formula; system; functional; remark; average high-frequency dielectric constant ε∞
tetragonal (P42/nmc) ZrO2 with Sc on 6.25% of the cation sites and Mo on 3.12% of the cation sites; stress-free, one quasi-random Zr29Sc2MoO64 cell; r²SCAN+rVV10; not checked against measurements; 5.14
HfO2 in the monoclinic P21/c phase with cation-site fractions of 6.25% La and 3.12% Ce and a compensating O-site vacancy fraction of 1.56%; fully relaxed, single Hf29La2CeO63 SQS; LDA; not checked against measurements; 5.09
O-deficient, Cr-doped monoclinic ZrO2 (P21/c), 18.8% of cation sites holding Cr and 4.69% of O sites empty for charge neutrality; fully relaxed, single Zr26Cr6O61 SQS; PBEsol; "not checked against measurements; the gap is narrow, which makes responses unsure"; 5.97
polar orthorhombic ZrO2 (space group Pca2_1) with 3.12% of the cations replaced by Ca and 6.25% by Ta; fully relaxed, single Zr29Ta2CaO64 SQS; LDA; not checked against measurements; 5.51
monoclinic (P21/c) HfO2 with Lu on 3.12% of the cation sites and Nb on 3.12% of the cation sites; stress-free, one quasi-random Hf30LuNbO64 cell; r²SCAN+rVV10; not checked against measurements; 4.63
gadolinium- and titanium-doped Pca2_1 ZrO2 with the two dopants on 6.25% and 3.12% of the cation sites respectively and 1.56% of the O sites vacant for charge compensation; fully relaxed, single Zr29Gd2TiO63 SQS; PBEsol; not checked against measurements; 5.48
polar orthorhombic (Pca21) HfO2 with Sc on 3.12% of the cation sites and H on 1.56% of the anion sites; fully relaxed, single Hf31ScO63H SQS; r²SCAN; not checked against measurements; 4.71
Mg-doped tetragonal (P42/nmc) ZrO2 with Mg on 3.12% of cation sites and compensating vacancies on 1.56% of O sites; epitaxially strained to the (001) plane of the polar phase at -3% biaxial strain, in its own lowest-energy orientation, single Zr31MgO63 SQS; r²SCAN+rVV10; not checked against measurements; 5.03
Nd-doped tetragonal (P42/nmc) HfO2 with Nd on 6.25% of cation sites and compensating vacancies on 1.56% of O sites; fully relaxed, single Hf30Nd2O63 SQS; r²SCAN+rVV10; "not checked against measurements; the tetragonal cell is distorted, and is tetragonal only on average"; 4.72
tetragonal Hf0.5Zr0.5O2:Ce (P42/nmc, Ce at 18.8% of cations); fully relaxed, single Hf13Zr13Ce6O64 SQS; PBEsol; "not checked against measurements; the tetragonal cell is distorted, and is tetragonal only on average"; 5.88
ZrO2:Ti (6.25 cat%) in the monoclinic P21/c phase; fully relaxed, single Zr30Ti2O64 SQS; HSE06; not checked against measurements; 4.59
tetragonal (P42/nmc) HfO2 with Sc on 6.25% of the cation sites and compensating vacancies on 1.56% of the O sites; clamped to the polar phase's (001) plane at -1% biaxial strain, in its own lowest orientation, one quasi-random Hf30Sc2O63 cell; PBEsol; not checked against measurements; 5.16